{"formula": "Nb5Se4", "sg": "I4/m", "case": "+1.5% shear strain between [001] and [100]", "xc": "PET-OMat-S (machine-learned potential)", "energy difference ΔE with respect to the unstrained lattice [meV per atom]": 0.866, "shearing stress (τ) [GPa]": 0.957}
{"formula": "Ag2LaYS4", "sg": "I-4m2", "xc": "PBEsol", "formation enthalpy [eV/atom]": -1.31}
{"formula": "KTlCa2Br6", "sg": "R3", "xc": "HSE06", "density [g/cm³]": 3.727, "mean NN distance [Å]": 2.981, "unit-cell parameter a [Å]": 7.904, "lattice constant c [Å]": 19.84, "⟨d⟩ from the Ca site to its 6 NNs [Å]": 2.908}
{"formula": "Rh3Co", "sg": "P63/mmc", "xc": "PBEsol", "remark": "doubtful", "formation enthalpy [eV/atom]": 0.05}
{"formula": "Zr2N2O", "sg": "I4/mmm", "case": "+1% biaxial strain in the (100) plane", "xc": "GW (G0W0@HSE06)", "theoretical minimum vertical band gap [eV]": 3.345}
{"formula": "SrN6", "sg": "P21/m", "case": "+0.5% uniaxial strain along [100]", "xc": "r2SCAN", "longest Sr bond length in the first coordination shell [Å]": 2.957, "mean ε_trans [%]": -0.133}
{"formula": "Hf3NbCN2", "sg": "Imm2", "case": "-0.5% uniaxial strain along [001]", "xc": "optB88-vdW", "D(E) averaged from about 0.2 eV below to about 0.2 eV above EF [states/eV per atom]": 0.456}
{"formula": "AlGaNAs", "sg": "Pmm2", "case": "Pmm2 order with 67% unlike pairs", "xc": "MS0", "theoretical band gap Eg [eV]": 0.00}